Compound; System; Theory; Remark; Result
ZnS; As migration by the interstitial mechanism, zinc-blende, charge -1; RPA+ on HSE06's orbitals; this method missed its lab check; migration barrier (in all three dimensions) 0.49 eV
diamond-cubic Si; vacancy-mediated tin diffusion on the silicon sublattice, neutral charge state; DFT-HSE06; In r2SCAN, at the lowest form, the triplet lies only +0.04 eV from the closed shell before it relaxes, and it has a path only in the smaller cell; migration barrier (in all three dimensions) 1.64 eV
monoclinic ZrO2; F_i migration, 1- charge state; DFT-r2SCAN; "The lowest form's or the saddle's largest moves, in the smaller cell and then in HSE06, add up to over 0.8 Å, so HSE06's value is less sure; this method missed its lab check"; migration barrier (within the (1 0 0) plane) 1.44 eV
zinc-blende BAs; Ar_i migration, neutral charge state; RPA+ on HSE06's orbitals; this method missed its lab check; migration barrier (in all three dimensions) 1.67 eV